DFT results

- PbS [Pnma]: HSE06, on the structure from r2SCAN+rVV10 electronic permittivity in HSE06 11.01; vs lab value: PbS (NaCl type, Fm-3m): electronic permittivity = 18.5
- LiMo2O4 [Imma]: HSE06, on the structure from r2SCAN+U electronic permittivity in HSE06 6.06
- BaHf(BO3)2 [R-3c]: HSE06, on the structure from r2SCAN electronic permittivity in HSE06 3.07
- Ag3AsS4 [Pmn21]: HSE06, on the structure from r2SCAN electronic permittivity in HSE06 6.37